Calculations on a normal Si-O bond in the near-interface region of the HfO2/Si(001) stack (0.1 Å into the Si from interface 2, the lower (001) face of Si against HfO2, total charge 0, reaction: Si-O + H2 → Si-H + H-O) with HSE06 + transition-state theory with a kT/h prefactor (remark: one path at one site in one model; the products have a lower arrangement; not checked against measurements) yield a zero-point-corrected log10 of the reverse reaction rate in s⁻¹ at 125 °C of 4.7 and a zero-point-corrected log10 of the reverse reaction rate in s⁻¹ at 400 °C of 8.3.
Calculations on the N-N pair (NO–NO) in MgO (charge +3, C2v symmetry, local vibrational mode: the 2nd highest of 2, an asymmetric Mg-N-Mg stretch) with HSE06 at r2SCAN's lattice (remark: its lab check passed, but had no case like this) yield a harmonic frequency ω of 768 1/cm.
With r2SCAN, we obtain for an O atom (bonded to 2 In, 1 Ga and 1 Zn; 3.75 Å from the defect) at an O vacancy (charge 0; the missing O was bonded to 2 In, 1 Ga and 1 Zn; nearest metals Ga at 2.2 Å, Zn at 2.2 Å, In at 2.3 Å, In at 2.6 Å and In at 3.0 Å) in amorphous InGaZnO_x (In/Ga/Zn molar ratio 2/1/1) (remark: such values missed their lab check; a learned potential made the glass; includes a lasting rearrangement of the glass) a ¹⁷O NMR quadrupolar coupling parameter C_Q of -2.08 MHz and a quadrupole asymmetry parameter η of 0.76.
Calculations on the reaction Ni(CH2CHCH2)(Cp)* → Ni(CH2CCH2)(Cp)* + H* on Si-terminated NiSi2(111) precovered with 5.2 H per nm² (1.15 nm² cell) with rev-vdW-DF2 (remark: the saddle is mainly another motion than the bond's breaking) yield a C–H distance in the transition state, breaking bond of 2.08 Å, a rigid-slab imaginary frequency at the first-order saddle point, given as a positive number of 81 1/cm, a Bader charge on the adsorbate in the transition state (net) of -1.06 e and a zero-point energy correction to the forward activation energy of -0.15 eV.
With B3LYP-D4/C-PCM with no outer waters, we obtain for the monocation [VO(H3SiO4)(H2O)4]⁺ in water solution (distorted octahedral, doublet, ligand bound by 1 O, protonated at O ×3; ligand, in any protonation state: silicate) a maximum harmonic frequency ω_max of 3811 1/cm.
With HSE06, we obtain for the Fe-Sn pair (FeGa–SnGa) in GaN (charge 0, spin 2, about Cs symmetry, nucleus: Ga with 4 N at 1.91 to 1.98 Å, 3.27 Å from the atom with the most spin, mean of 2 alike) (remark: the isotropic part lacks core polarization) a smallest-magnitude principal value of the ⁶⁹Ga hyperfine tensor of 6.28 MHz, an intermediate-magnitude principal value of the ⁶⁹Ga hyperfine tensor of 7.13 MHz and a ⁶⁹Ga A-tensor eigenvalue of largest magnitude of 8.56 MHz.
Calculations on interstitial F at the coincidence interface of Si-terminated NiSi2(111) with N-terminated TiN(111) (one solute atom per 0.88 nm², matched at 7:12 surface cells, rotated by 10.9°, TiN strained by -2.8% and -2.8%) with RPBE (remark: not checked against measurements; an idealized interface, with no sites tried inside the TiN) yield a lowest segregation energy relative to an interstitial site in bulk NiSi2 (negative = favored) of -2.13 eV.
Calculations on TiI4 at the mono-H-terminated Si(111) surface, one H per topmost Si (coverage 0.87 per nm², intact) with RPBE-D3//r2SCAN+rVV10 (remark: not checked against measurements) yield an energy of adsorption, negative when adsorption is favorable of -0.50 eV.
With r2SCAN, we obtain for Mg on Ni's site in amorphous Ni60Nb40 (mean over sites) (remark: a learned potential made the glass) a Mg Bader charge of 1.52 e, a QTAIM atomic volume of Mg of 5.2 Å³, a Mg magnetic moment of 0 μ_B and a nearest-neighbor distance of Mg of 2.44 Å.
Calculations on cleavage on the (001) plane of SiO2 in P42/mnm (rutile-type structure, cut between atomic planes 1.33 Å apart, with Si and O outermost on both sides) with r2SCAN yield a rigid decohesion energy at an opening of 0.15 Å of 0.394 J/m², a rigid decohesion energy at an opening of 0.3 Å of 1.309 J/m², a rigid decohesion energy at an opening of 0.45 Å of 2.444 J/m², a rigid decohesion energy at an opening of 0.6 Å of 3.613 J/m², a rigid decohesion energy at an opening of 0.8 Å of 5.045 J/m² and a rigid decohesion energy at an opening of 1.05 Å of 6.491 J/m².
Calculations on an O atom (neighbours In at 2.07 Å (which has 5 O), In at 2.12 Å (6 O), In at 2.15 Å (6 O); 2.21 Å from the defect) at an O vacancy (charge +2; the missing O was bonded to 3 In; nearest metals In at 2.0 Å, In at 2.1 Å, In at 2.2 Å, In at 3.4 Å and In at 3.6 Å) in amorphous-phase In2O3 (1 eV broadening, energy scale calibrated to ZnO's measured peak) with r2SCAN with a full core hole (remark: not checked against measurements; a learned potential made the glass) yield a σ_peak (O K-edge absorption, 1st of 2 peaks) of 1.10 Mb and a X-ray absorption cross-section σ at the 2nd of 2 O K-edge peaks of 0.84 Mb.
With PBEsol, we obtain for Ag/hydroxylated α-Al2O3(0001) (single adatom, 15.3 bridging OH per nm²) (remark: the same calculation in r2SCAN+rVV10 missed its lab check on barriers) an Ea for hopping along the fast-diffusion direction of 0.203 eV and a hopping diffusion barrier along the second easiest direction of 0.327 eV.
With r2SCAN, we obtain for Be in solid solution in trigonal Ni2Al3 in P-3m1, No. 164 (rich limits set by the pure elements or spontaneous vacancies, ignoring other compounds) (remark: this method missed its lab check; this route is in doubt) an equilibrium Ea for Ni-vacancy-assisted diffusion from the ground-state site, Ni-rich of 6.18 eV, an activation energy for Al-vacancy-mediated diffusion at equilibrium under Ni-rich conditions, referenced to the most stable site of 3.25 eV, an activation energy for Ni-vacancy-mediated diffusion at equilibrium under Al-rich conditions, referenced to the most stable site of 3.18 eV and an equilibrium Ea for Al-vacancy-assisted diffusion from the ground-state site, Al-rich of 5.57 eV.
With r2SCAN, we obtain for a Ga atom (bonded to 4 O; 3.69 Å from the defect) at interstitial H (charge -1; as a hydroxyl; nearest metals Ga at 2.5 Å, Ga at 2.5 Å, Ga at 2.8 Å, Ga at 2.9 Å and Ga at 3.1 Å) in amorphous-phase Ga2O3 (remark: not checked against measurements; a learned potential made the glass; metals trap two of the electrons; without the cell's charged background, about 0.2 eV higher per unit of positive charge; with the core hole its sign may differ) an initial-state gallium 1s core-electron binding energy minus its mean value in the film without defects of -0.35 eV and a Ga 1s binding energy shift in the initial-state approximation, relative to the same atom without the defect of -0.04 eV.
Calculations on a vacancy of P next to interstitial H in zinc-blende GaP in F-43m (charge -1, spin 1/2, about Cs symmetry, nucleus: P with 4 Ga at 2.35 to 2.42 Å, 5.78 Å from the atom with the most spin, mean of 2 alike) with PBEsol on HSE06 geometries yield a site spin magnetisation (Voronoi-cell integration) of 0.030 electrons.
With rev-vdW-DF2, we obtain for Al(CH3)Cp adsorbed on Al/Cu-terminated η2-CuAl(001) (axes b < c < a) (remark: this method missed its lab check) a formation energy (reference species: Al(s), CH4(g), H2(g)) of 5.41 eV.
With rev-vdW-DF2, we obtain for O3 adsorbed on Ru(10-15) precovered with 2.2 tmm per nm² (1.35 nm² cell, tmm: trimethylenemethane) (remark: this method missed its lab check on clean surfaces; an adsorbed state may be short-lived; it may split as it lands; the layer has a lower arrangement that the search missed; the search may have missed a lower arrangement of the layer) an Ead (negative = bound) of -4.26 eV.
Calculations on CO loss from RhH(CO)4* to give RhH(CO)3* and CO* on Rh(111) with a pre-existing adlayer of 7.9 CO per nm² (1.01 nm² cell) with optB88-vdW//rev-vdW-DF2 (remark: the same calculation in rev-vdW-DF2 missed its lab check on clean surfaces' barriers; the saddle has no imaginary mode on a rigid slab; the top lies below the separated reactants or products) yield an energy of the activated complex relative to the reactant in the gas phase of -2.67 eV and a change in transition-state energy from the clean surface, with both energies relative to the gas of 0.69 eV.
Calculations on polar orthorhombic (Pca21) ZrO2 with Ba on 3.12% of the cation sites and Ta on 6.25% of the cation sites (stress-free, one quasi-random Zr29Ta2BaO64 cell, uniform polarization reversal with oxygen crossing the cation planes, through Pbcm) with r2SCAN+rVV10 yield a transition-state cell volume normalized per cation site of 33.56 Å³ and a calculated band-gap energy (at the transition state) of 3.91 eV.
Calculations on SiGe (F-43m) with S on 6.25% of the Si sites (1.5×10²¹ cm⁻³) (ordered alloy, periodic array of neutral dopants, at the undoped r2SCAN lattice, site symmetry -43m, no spin-orbit coupling) with HSE06 on r2SCAN geometries (remark: not checked against measurements; another form is close in energy, and other methods may prefer it; its carriers are neither clearly free nor bound) yield an energy of the L-point electron valley measured from the conduction-band edge, without doping of 0.426 eV.
Calculations on the reaction B(CH3)3(g) → B(CH3)2* + CH3* (dissociative adsorption) at two neighbouring top atoms (bare C and bare C) on otherwise hydrogen-terminated diamond(111) (0.88 nm² cell) with transition-state theory on HSE06-D3(BJ)//r2SCAN+rVV10 (remark: r2SCAN+rVV10 missed its lab check on barriers; a spin crossing wasn't calculated) yield a log k (base 10, s⁻¹) referenced to the adsorbed state, T = 700 °C of 11.6, a log k (base 10, s⁻¹) referenced to the adsorbed state, T = 900 °C of 11.9 and a log k (base 10, s⁻¹) referenced to the adsorbed state, T = 1100 °C of 12.2.
Calculations on the etch step COF2(g) → COF (on 1 La and 1 O) + F (on 3 La), with the surface's La-O formed (COF2 breaking its C-F bond) on h-La2O3(0001), bare (1.20 nm² cell) with r2SCAN+rVV10 (remark: the saddle covers only a later part of the step; charges from the smooth valence density) yield a q_Bader(reacting La) at the TS of 2.13 e, a q_Bader(reacting O) at the TS of -1.33 e, a q_Bader(reacting C) at the TS of 2.33 e and a q_Bader(reacting F) at the TS of -0.68 e.
Calculations on migration of the Cu interstitial in hexagonal TaN in P-6m2, No. 187 with PBEsol on r2SCAN geometries (remark: not checked against measurements; a lower path may be missing) yield an in-plane migration barrier, (001) plane of 4.01 eV and an upper limit on the migration energy for diffusion in all three dimensions of 5.14 eV.
Calculations on ordered Nb-for-Ti substitution (1 per 8 Ti sites) in TiN in Fm-3m, No. 225 (neutral Ti7NbN8 cell of symmetry Fm-3m, in tension along [100], other stresses relaxed) with r2SCAN (remark: not checked against measurements; earlier instabilities weren't tested; the pure host has one before its peak) yield an ideal strength in tension (first peak of the true stress vs. strain curve) of 33.9 GPa and a critical engineering strain εc at peak tensile stress of 13.6 %.